Calculated properties

According to HSEsol, InGaSe2 (space group P-3m1) has a calculated min. direct gap of 1.116 eV.

According to PBEsol+D3, Rb4HCl3 (space group P4/mmm) has a bulk modulus K of 16 GPa.

According to PET-OMat-S (machine-learned potential), NbMoCo6 (space group P-6m2) (uniaxial [0001] strain of -2.25%) has an E(ε) − E(0) of 7.026 meV per atom and an axial stress under uniaxial loading (tensile positive) of -8.645 GPa.

At the HSE06@PBE level, a sheet of BiCl3 (+1.2% biaxial strain in its plane) shows an electron affinity χ of 4.07 eV.